{"formula": "H elimination from adsorbed Ir(hfac)(CO)2, Ir(hfac)(CO)2* → Ir(CF3C(O)CC(CF3)O)(CO)2* + H*, on Ir(111) at a NH precoverage of 5.6 nm⁻²", "case": "1.61 nm² cell, hfac: hexafluoroacetylacetonate", "xc": "harmonic transition-state theory on RPBE//rev-vdW-DF2", "remark": "the layer rearranges into a lower form than its reference; the layer has a lower arrangement that the search missed; the barrier may be too high, as the path starts above the reactants' lowest state; counts from the reactant's rearranged layer; the top may be too high, as its layer is in a higher form than the reactant's; the search may have missed a lower arrangement of the layer; may be too fast, as any rise to the separated fragments isn't counted", "log10 of the forward rate constant in s⁻¹ at 200 °C": -14.8, "log10 of the forward rate constant in s⁻¹ at 300 °C": -10.0, "log10 of the forward rate constant in s⁻¹ at 400 °C": -6.6}
{"formula": "SiCl* + H* -> HCl* + Si* step on the Rh(100) slab", "xc": "harmonic transition-state theory on r2SCAN+rVV10//rev-vdW-DF2", "remark": "the same calculation in rev-vdW-DF2 missed its lab check on barriers; the path's real top is probably higher; probably too high; only an estimate, as no saddle converged; a reactant or product has no intact minimum", "log10 of the forward rate constant in s⁻¹ at 200 °C, per site at unit coverages": -7.4, "log10 of the forward rate constant in s⁻¹ at 300 °C, per site at unit coverages": -3.5, "log10 of the forward rate constant in s⁻¹ at 400 °C, per site at unit coverages": -0.8}